## Sr5IrSnN2 in P4/mmm
r2SCAN+rVV10 results
states at Fermi level with spin-orbit coupling: 0.17 per eV per atom

## Ba₈Bi₅Sb in I4̄
r2SCAN+rVV10 results
states at Fermi level with spin-orbit coupling: 0.56 per eV per atom

## La₄Zn₃Sn in R3̄m
r2SCAN results
states at Fermi level with spin-orbit coupling: 1.08 per eV per atom

## BaLaPd₂Sn₄ in Amm2
r2SCAN results
states at Fermi level with spin-orbit coupling: 0.40 per eV per atom

## CaPt₈P₂ in C2/m
r2SCAN results
states at Fermi level with spin-orbit coupling: 0.44 per eV per atom
cohesive energy with spin-orbit coupling: 5.14 eV/atom

## Ag₃Au₄Ge in I4/mmm
r2SCAN results
states at Fermi level with spin-orbit coupling: 0.27 per eV per atom

## TiIrPd in Cmcm
r2SCAN results
states at Fermi level with spin-orbit coupling: 0.66 per eV per atom

## MnPd9Pt2 in P4/mmm
r2SCAN results
states at Fermi level with spin-orbit coupling: 1.25 per eV per atom

## Rh₃PtSn in P1̄
r2SCAN results
states at Fermi level with spin-orbit coupling: 0.97 per eV per atom

## Hf₃CuZn₈ in R3m
r2SCAN results
states at Fermi level with spin-orbit coupling: 0.38 per eV per atom
cohesive energy with spin-orbit coupling: 2.98 eV/atom

## Sc₆IrGa₃ in P2₁/m
r2SCAN results
states at Fermi level with spin-orbit coupling: 0.50 per eV per atom

## HfIrIn in P6̄2m
r2SCAN results
states at Fermi level with spin-orbit coupling: 0.23 per eV per atom

## NpFe₄Al₈ in I4/mmm
r2SCAN results
states at Fermi level with spin-orbit coupling: 0.47 per eV per atom

## Hf₄NbZn₅ in P4/mmm
r2SCAN results
states at Fermi level with spin-orbit coupling: 0.21 per eV per atom
cohesive energy with spin-orbit coupling: 3.96 eV/atom

## Pt₁₂Zn₃Ge in P4/mmm
r2SCAN results
states at Fermi level with spin-orbit coupling: 0.88 per eV per atom

## Ca₂Ir₃Ga₅ in Ibam
r2SCAN results
states at Fermi level with spin-orbit coupling: 0.46 per eV per atom

## Mg₄TaPt₅ in P4/mmm
r2SCAN results
states at Fermi level with spin-orbit coupling: 0.34 per eV per atom
cohesive energy with spin-orbit coupling: 4.83 eV/atom

## VPd₄Pt₃ in Pmmn
r2SCAN results
states at Fermi level with spin-orbit coupling: 1.01 per eV per atom

## SrPd₆Sn₄ in P6̄m2
r2SCAN results
states at Fermi level with spin-orbit coupling: 0.36 per eV per atom

## Na₃PaHf₂S₆ in C2/m
r2SCAN results
states at Fermi level with spin-orbit coupling: 0.38 per eV per atom

## AgSb₂TeS₃ in R3̄m
r2SCAN+rVV10 results
states at Fermi level with spin-orbit coupling: 0.35 per eV per atom

## WCo in P63/mmc
r2SCAN results
states at Fermi level with spin-orbit coupling: 0.55 per eV per atom
cohesive energy with spin-orbit coupling: 5.97 eV/atom

## LaIr₁₂B₆ in R3̄m
r2SCAN results
states at Fermi level with spin-orbit coupling: 0.67 per eV per atom
cohesive energy with spin-orbit coupling: 6.51 eV/atom

## CoNi₂Sb₆ in P3̄1m
r2SCAN results
states at Fermi level with spin-orbit coupling: 0.27 per eV per atom

## Tm₂Ni₂Sn in P4/mbm
r2SCAN results
states at Fermi level with spin-orbit coupling: 0.54 per eV per atom

## Ra₂YbMoO₆ in R3̄m
r2SCAN+U results
states at Fermi level with spin-orbit coupling: 0.33 per eV per atom

## SrSc₄Pt₅ in P4/mmm
r2SCAN results
states at Fermi level with spin-orbit coupling: 0.48 per eV per atom

## Pd₆PtGe₂ in R3̄m
r2SCAN results
states at Fermi level with spin-orbit coupling: 0.42 per eV per atom

## FeNi₃Pt in P1̄
r2SCAN results
states at Fermi level with spin-orbit coupling: 0.83 per eV per atom
cohesive energy with spin-orbit coupling: 4.82 eV/atom

## BaCuAmS₃ in Cmcm
r2SCAN results
states at Fermi level with spin-orbit coupling: 0.58 per eV per atom

## Zr₆NiTe₂ in P6̄2m
r2SCAN results
states at Fermi level with spin-orbit coupling: 0.50 per eV per atom

## La4Sn2I3 in P-3m1
r2SCAN+rVV10 results
states at Fermi level with spin-orbit coupling: 0.33 per eV per atom